DFT results

Q: What does r2SCAN+U give for CuNi3O4 (Cmmm)?
A: The ρ_calc is 6.79 g/cc and the E_compound − E_competing phases is 48 meV per atom.

Q: What does DFT (r2SCAN) give for Gd5Y3O12 (I2_12_12_1)?
A: The ρ_calc is 6.69 g/cc, the E_compound − E_competing phases is 0 meV per atom and the atomization energy per atom is 7.11 eV per atom.

Task: estimate the DFT (r2SCAN) result for LiZnPS4 (I-4).
Answer: ρ_calc 2.57 g/cc, E_compound − E_competing phases -11 meV per atom and atomization energy per atom 3.40 eV per atom

Task: estimate the DFT (r2SCAN) result for MnZn2Ga (P4/mmm).
Answer: ρ_calc 7.59 g/cc, E_compound − E_competing phases -2 meV per atom, atomization energy per atom 2.38 eV per atom and density of states at the Fermi energy 0.31 per eV per atom

Task: estimate the r2SCAN+U result for K2Ni3F8 (P2_1/c).
Answer: ρ_calc 3.71 g/cc and E_compound − E_competing phases 75 meV per atom

Q: What does rev-vdW-DF2 give for GeTe2 (P-3m1)?
A: The ρ_calc is 6.53 g/cc, the E_compound − E_competing phases is 82 meV per atom and the density of states at the Fermi energy is 0.59 per eV per atom.

Q: What does DFT (r2SCAN) give for YZnGa (P6_3/mmc)?
A: The ρ_calc is 6.17 g/cc, the E_compound − E_competing phases is 24 meV per atom and the density of states at the Fermi energy is 0.39 per eV per atom.

Q: What does r2SCAN+rVV10 give for CNS2F5 (P-1)?
A: The ρ_calc is 2.37 g/cc, the E_compound − E_competing phases is 324 meV per atom and the atomization energy per atom is 3.63 eV per atom.

Q: What does r2SCAN+U give for ScVO3 (Pnma)?
A: The ρ_calc is 4.62 g/cc and the E_compound − E_competing phases is 35 meV per atom.

Q: What does DFT (r2SCAN) give for Y2Al3Si (P6/mmm) (spin-restricted)?
A: The ρ_calc is 3.74 g/cc, the atomization energy per atom is 4.53 eV per atom and the density of states at the Fermi energy is 0.296 per eV per atom.

Q: What does DFT (r2SCAN) give for Ni3V2O8 (Cmce)?
A: The ρ_calc is 4.93 g/cc, the E_compound − E_competing phases is -24 meV per atom and the atomization energy per atom is 5.51 eV per atom.
Experiment gives Ni3V2O8 (Cmce) a density of 4.86 g/cm³ (powder, X-ray density, X-ray and neutron diffraction).

Task: estimate the r2SCAN+rVV10 result for NaSn4S8 (C2/m).
Answer: ρ_calc 3.95 g/cc, E_compound − E_competing phases 37 meV per atom, atomization energy per atom 3.63 eV per atom and density of states at the Fermi energy 0.24 per eV per atom

Q: What does r2SCAN+rVV10 give for LiCaBr3 (P2_1/m)?
A: The ρ_calc is 3.29 g/cc, the E_compound − E_competing phases is 15 meV per atom and the atomization energy per atom is 3.71 eV per atom.

Task: estimate the DFT (r2SCAN) result for NbCrCo (Amm2).
Answer: ρ_calc 8.45 g/cc, E_compound − E_competing phases 121 meV per atom, atomization energy per atom 4.85 eV per atom and density of states at the Fermi energy 0.90 per eV per atom

Q: What does r2SCAN+rVV10 give for Ge3Te4 (R-3m)?
A: The ρ_calc is 6.35 g/cc, the E_compound − E_competing phases is 30 meV per atom and the density of states at the Fermi energy is 0.59 per eV per atom.

Q: What does r2SCAN+rVV10 give for Na2CaI4 (Cmmm)?
A: The ρ_calc is 3.84 g/cc, the E_compound − E_competing phases is 2 meV per atom and the atomization energy per atom is 3.10 eV per atom.

Task: estimate the r2SCAN+rVV10 result for In3GaSb4 (I-42m).
Answer: ρ_calc 5.67 g/cc, E_compound − E_competing phases 5 meV per atom and atomization energy per atom 2.97 eV per atom

Q: What does r2SCAN+rVV10 give for Cd3Te2Se (Cc)?
A: The ρ_calc is 5.74 g/cc, the E_compound − E_competing phases is 7 meV per atom and the atomization energy per atom is 2.53 eV per atom.

Q: What does DFT (r2SCAN) give for Mn2ZnN (P6_3/mmc) (spin-restricted)?
A: The ρ_calc is 7.39 g/cc, the atomization energy per atom is 3.07 eV per atom and the density of states at the Fermi energy is 1.236 per eV per atom.

Q: What does DFT (r2SCAN) give for beta-Ag2MoO4?
A: The ρ_calc is 6.20 g/cc, the E_compound − E_competing phases is -24 meV per atom and the atomization energy per atom is 4.54 eV per atom.
When it is measured, the density is 6.18 g/cm³ (cubic, 298 K).

Q: What does DFT (r2SCAN) give for Mn6Fe7 (I4/mmm)?
A: The ρ_calc is 7.27 g/cc, the E_compound − E_competing phases is 27 meV per atom and the atomization energy per atom is 3.98 eV per atom.

Task: estimate the DFT (r2SCAN) result for W3O8 (Cmmm).
Answer: ρ_calc 8.98 g/cc, E_compound − E_competing phases 54 meV per atom, atomization energy per atom 6.47 eV per atom and density of states at the Fermi energy 0.24 per eV per atom

Task: estimate the DFT (r2SCAN) result for sulvanite Cu3VS4 (P-43m).
Answer: ρ_calc 3.95 g/cc, E_compound − E_competing phases -122 meV per atom and atomization energy per atom 4.24 eV per atom
When Cu3VS4 (P-43m) is measured, the density is 3.86 g/cm³ (sulvanite).

Q: What does DFT (r2SCAN) give for ScGeSe3 (R-3)?
A: The ρ_calc is 4.53 g/cc, the E_compound − E_competing phases is 12 meV per atom and the atomization energy per atom is 4.21 eV per atom.